Calculated properties

When Bi2Y6Se5S7 (Pm, no. 6) is calculated with HSE06, the calculated E_gap is 2.4 eV.
We ran r²SCAN on NiZr6Si2 (I4/m, no. 87) and found that its calculated E_gap is 0.0 eV.
When Au2RbSe2 (C2/m, no. 12) is calculated with HSE06, the calculated E_gap is 1.9 eV.
When C4N4S4 (P-1) is calculated with r²SCAN+D4, the calculated E_gap is 0.0 eV.
When Nb2Hf4O13 (Ima2, no. 46) is calculated with HSE06, the calculated E_gap is 3.6 eV.
When SiB2P2 (I-4, no. 82) is calculated with r²SCAN, the calculated E_gap is 0.9 eV.
When PdMnY (Imma, no. 74) is calculated with r²SCAN, the calculated E_gap is 0.0 eV.
We ran r²SCAN on Tl6BaK2 (P6_3/m, no. 176) and found that its calculated E_gap is 0.0 eV.
We ran DD-r²SCANH with spin-orbit coupling on GaPb2SbO6 (R3, no. 146) and found that its calculated E_gap is 3.0 eV.
When Ag4SiO4 (P4_2/n, no. 86) is calculated with HSE06, the calculated E_gap is 1.9 eV.
When CsKCl2O8 (I-4m2, no. 119) is calculated with HSE06, the calculated E_gap is 7.5 eV.
When ZrH2Si2O5 (C2, no. 5) is calculated with HSE06, the calculated E_gap is 6.9 eV.
We ran HSE06 on Zn2SrOS2 (Pmn2_1, no. 31) and found that its calculated E_gap is 3.5 eV.
When UO3 (P2_12_12_1, no. 19) is calculated with HSE06, the calculated E_gap is 3.8 eV. Measurements on UO3 (phase not stated) find a band gap of 2.3 eV.
We ran HSEsol on defect chalcopyrite Ga2HgSe4 and found that its calculated E_gap is 1.9 eV. Measurements on Ga2HgSe4 (I-4) find a band gap of 1.95 eV (single crystal, photoelectric measurements).
When Ge5B2O9Te4 (P1, no. 1) is calculated with GGA-PBE, the calculated E_gap is 1.8 eV.
When CdY2Li2Te5 (P3m1, no. 156) is calculated with DD-r²SCANH with spin-orbit coupling, the calculated E_gap is 1.6 eV.
When Cr2CuSe4 (C2/m, no. 12) is calculated with r²SCAN+rVV10, the calculated E_gap is 0.0 eV. In experiments on Cr2CuSe4 (spinel, Fd-3m), the band gap is 0 eV (metallic, no gap).
We ran r²SCAN on Be4FeCr (F-43m, no. 216) and found that its calculated E_gap is 0.0 eV.
We ran HSE06 on Li8O7B2 (C2/c, no. 15) and found that its calculated E_gap is 6.2 eV.
When TaBiRa2O6 (R-3, no. 148) is calculated with DD-r²SCANH with spin-orbit coupling, the calculated E_gap is 3.6 eV.
We ran HSE06 on InCuRb2Cl6 (I4/mmm, no. 139) and found that its calculated E_gap is 0.9 eV.
We ran HSE06+D3 on Mg2SeBr2 (R-3m, no. 166) and found that its calculated E_gap is 4.1 eV.
We ran DD-RSH-CAM with spin-orbit coupling on Zn4Te3S (Pmn21) and found that its calculated E_gap is 2.6 eV.
When Ac2S3 (P-3m1, no. 164) is calculated with HSE06, the calculated E_gap is 3.4 eV.
We ran GGA-PBE on W4TaSiB2 (I4/mcm, no. 140) and found that its calculated E_gap is 0.0 eV.
When BiLaO2Te (Pnma, no. 62) (start: r²SCAN) is calculated with GW (G0W0 from r²SCAN), the calculated E_gap is 2.1 eV.
We ran HSE06 on Hf2SrBaO6 (I-42m, no. 121) and found that its calculated E_gap is 5.5 eV.
We ran r²SCAN+U on FeAgCs2F6 (R-3m, no. 166) and found that its calculated E_gap is 2.5 eV.
We ran r²SCAN+rVV10 on TlSBr7 (R3m) and found that its calculated E_gap is 1.9 eV.
When Cu2TeSe3 (P63cm) is calculated with HSE06, the calculated E_gap is 1.2 eV.
We ran r²SCAN+rVV10 on CsCuTe4 (P212121) and found that its calculated E_gap is 1.1 eV.